{"compound": "LaInO3 (lanthanum indium oxide)", "space_group": "P21/m", "system": "(010) facet, film thickness 6.1 Å", "method": "HISS+SOC", "calculated smallest direct gap [eV]": 4.638}
{"compound": "SrAuAs (strontium gold arsenide)", "space_group": "P-6m2", "system": "(11-20) facet, film thickness 8.9 Å", "method": "r2SCAN+SOC", "calculated smallest direct gap [eV]": 0.492}
{"compound": "PbB2Se4", "space_group": "I422", "system": "(100) surface, 3.7 Å film", "method": "HISS+SOC", "calculated smallest direct gap [eV]": 1.309}
{"compound": "BeZn4S5 (beryllium zinc sulfide)", "space_group": "R3m", "system": "(11-20) facet, film thickness 5.6 Å", "method": "GAM", "calculated smallest direct gap [eV]": 2.947}
{"compound": "Au4Si (gold silicide)", "system": "thin (110)-oriented layer, roughly 8 Å in thickness, outermost Au sites occupied by Cu", "method": "DFT-HSE06", "calculated smallest direct gap [eV]": 0.531}
{"compound": "Mg2Cd3S2Se3(010) surface", "space_group": "Cm", "system": "film thickness 4.2 Å", "method": "HISS", "calculated smallest direct gap [eV]": 3.791}
{"compound": "SiO2", "system": "thin (10-11)-oriented layer, roughly 14 Å in thickness, outermost O sites occupied by Se", "method": "HISS", "calculated smallest direct gap [eV]": 3.024}
{"compound": "ordered Ge0.4Si0.6(110) surface", "space_group": "C2/c", "system": "9.3-Å-thick slab passivated with hydrogen", "method": "DFT-HSE06", "calculated smallest direct gap [eV]": 2.792}